DFT results

Within AK13, MgCu2SiS4 (I-42m) is found to have a directionally averaged hole effective mass (harmonic mean) of 1.089 m_e.